Calculated properties

DFT-r2SCAN run on beta-LiPb (space group Pm-3m) finished: density of states within about 0.2 eV of the Fermi level = 0.332 states/eV per atom, mean Fermi velocity = 14.67 10⁵ m/s
DFT-PBE run on WNbSi4 (space group C2/m) finished: density of states within about 0.2 eV of the Fermi level = 0.264 states/eV per atom
DFT-PBE run on NiPtSi2 (space group Pmc2_1) finished: density of states within about 0.2 eV of the Fermi level = 0.257 states/eV per atom
r2SCAN+D3(BJ)-ATM run on HfTaNbC3 (space group I4mm) finished: density of states within about 0.2 eV of the Fermi level = 0.300 states/eV per atom
DFT-PBE run on NiFeB2(010) surface (space group P2_1/m), 4.5 Å thick film (remark: doubtful) finished: density of states within about 0.2 eV of the Fermi level = 0.672 states/eV per atom
DFT-r2SCAN run on NiS (space group Fm-3m) finished: density of states within about 0.2 eV of the Fermi level = 0.594 states/eV per atom, mean Fermi velocity = 7.404 10⁵ m/s
DFT-PBEsol run on FeLiAs(100) surface (space group P4/nmm), 5.7 Å thick film finished: density of states within about 0.2 eV of the Fermi level = 0.672 states/eV per atom, spin polarisation near the Fermi level = -26.58 %, largest spin moment on one atom = 1.793 μB
r2SCAN+rVV10 run on Fe2SSe (space group P21/m), sheet, 3 layers (remark: doubtful) finished: density of states within about 0.2 eV of the Fermi level = 0.579 states/eV per atom
DFT-PBEsol run on MoTaN2 (space group P-3m1) finished: density of states within about 0.2 eV of the Fermi level = 0.386 states/eV per atom, mean Fermi velocity = 6.278 10⁵ m/s
DFT (LDA) run on Pt2GeSi(100) surface (space group Pmn2_1), 7.3 Å thick film finished: density of states within about 0.2 eV of the Fermi level = 0.402 states/eV per atom
DFT-r2SCAN run on CuSe2 (space group Pnnm) finished: density of states within about 0.2 eV of the Fermi level = 0.487 states/eV per atom
DFT (LDA) run on ReMoS4 (space group Cm), two-dimensional crystal, 3 monolayers finished: density of states within about 0.2 eV of the Fermi level = 0.423 states/eV per atom
DFT (LDA) run on NiTe, (10-10) slab, thickness t ≈ 14 Å finished: density of states within about 0.2 eV of the Fermi level = 0.631 states/eV per atom
r2SCAN+SOC run on ZrTiN (space group Cmmm), (100) surface, 3.5 Å film finished: density of states within about 0.2 eV of the Fermi level = 0.769 states/eV per atom
PBE+D3(BJ) run on ZrTiTe4 (space group P2/m), sheet, 2 layers (remark: doubtful: the k-mesh, or the interpolation on it, may be too coarse) finished: density of states within about 0.2 eV of the Fermi level = 0.342 states/eV per atom
DFT-PBE run on Mo2Nb(010) surface (space group Fmmm), 9.0 Å thick film finished: density of states within about 0.2 eV of the Fermi level = 0.790 states/eV per atom
DFT-PBEsol run on FeB-type TiSi(001) surface (space group Pnma), 9.9 Å thick film finished: density of states within about 0.2 eV of the Fermi level = 0.840 states/eV per atom
BLYP run on NbTaC2 (space group P-6m2) finished: density of states within about 0.2 eV of the Fermi level = 0.419 states/eV per atom, mean Fermi velocity = 6.296 10⁵ m/s
AM05 run on Re2Y(10-10) surface (space group P6_3/mmc), 9.4 Å thick film finished: density of states within about 0.2 eV of the Fermi level = 0.632 states/eV per atom
DFT-PBE run on MoTiN2 (space group P-6m2) finished: density of states within about 0.2 eV of the Fermi level = 0.338 states/eV per atom, mean Fermi velocity = 2.094 10⁵ m/s
DFT-PBEsol run on Al4Ni3(001) surface (space group C2/m), 4.6 Å thick film finished: density of states within about 0.2 eV of the Fermi level = 0.584 states/eV per atom
DFT-r2SCAN run on Ta3Mo3N4 (space group P4mm) finished: density of states within about 0.2 eV of the Fermi level = 0.313 states/eV per atom
DFT-PBE run on Cd2SSe (space group R-3m), (11-20) surface, 6.0 Å film (remark: doubtful) finished: density of states within about 0.2 eV of the Fermi level = 0.367 states/eV per atom
r2SCAN+rVV10 run on InAu2Sc (space group Fm-3m) finished: density of states within about 0.2 eV of the Fermi level = 0.432 states/eV per atom, mean Fermi velocity = 7.654 10⁵ m/s
rVV10 run on WC-type NbN(11-20) surface, 4.4 Å thick film finished: density of states within about 0.2 eV of the Fermi level = 0.974 states/eV per atom
DFT-PBE run on PtCuAl3 (space group P3m1), (11-20) surface, 6.4 Å film finished: density of states within about 0.2 eV of the Fermi level = 0.344 states/eV per atom
optB88-vdW run on Pd (space group Fm-3m), (110) surface, 4.1 Å film finished: density of states within about 0.2 eV of the Fermi level = 2.681 states/eV per atom
rev-vdW-DF2 run on Nb2Ta2BC(10-10) surface (space group P-3m1), 10.8 Å thick film finished: density of states within about 0.2 eV of the Fermi level = 0.710 states/eV per atom
RPBE run on CuIr2(101) surface (space group I4/mcm), 3.5 Å thick film finished: density of states within about 0.2 eV of the Fermi level = 1.028 states/eV per atom
DFT-PBE run on NiSbS(001) surface (space group P2_13), 6.0 Å thick film finished: density of states within about 0.2 eV of the Fermi level = 0.698 states/eV per atom
DFT-PBEsol run on MgW, (100) film, about 12 Å thick, with In for the outermost Mg finished: density of states within about 0.2 eV of the Fermi level = 0.690 states/eV per atom
AM05 run on AgSr2O4(001) surface (space group I4/mmm), 6.2 Å thick film (remark: doubtful) finished: density of states within about 0.2 eV of the Fermi level = 0.229 states/eV per atom